Simulation summary

We ran r2SCAN+SOC on a Sn<sub>Ir</sub> center in A15 IrNb<sub>3</sub> (substitution level 1/8) and found that its DOS within ~0.4 eV of E<sub>F</sub> is 0.742 states/eV per atom.
When a S<sub>Pd</sub><sup>0</sup> center in PdS<sub>2</sub>V in P-6m2 (36 atoms per supercell) is calculated with r2SCAN+rVV10, the DOS within ~0.4 eV of E<sub>F</sub> is 0.554 states/eV per atom.